Zr(OH)3–OZr(OH)3 + H2O (aqueous Zr–O cleavage assisted by NH3, ZrO2 cluster model), 3 further explicit waters, etchant at 1 mol/L, hydrolysis by PBE0-D3(BJ)/SMD//B3LYP-D4 (remark: this method missed its lab check; includes the metal's uptake of water; the metal may hold too few waters; forms with a further bridge, which can be much lower, were left out) => Gibbs free energy of association of the separated reactants into the reactant complex at 25 °C -43.6 kJ mol⁻¹, Gibbs free energy of the product complex relative to the separated reactants at 25 °C -8.6 kJ mol⁻¹
HF-promoted aqueous Si–F hydrolysis in Si(SiH3)3–F (a model cluster for Si after halogen etching), 3 further explicit waters, etchant at 1 mol/L, associative path by r2SCAN-D4/SMD//B3LYP-D4 (remark: this method missed its lab check) => Gibbs free energy of association of the separated reactants into the reactant complex at 25 °C 29.2 kJ mol⁻¹, Gibbs free energy of the intermediate (adduct) relative to the separated reactants at 25 °C 56.0 kJ mol⁻¹, Gibbs energy of the Si–F cleavage/H-transfer transition state TS2 at 25 °C relative to the reactants at infinite separation 66.6 kJ mol⁻¹, Gibbs free energy of the product complex relative to the separated reactants at 25 °C 35.9 kJ mol⁻¹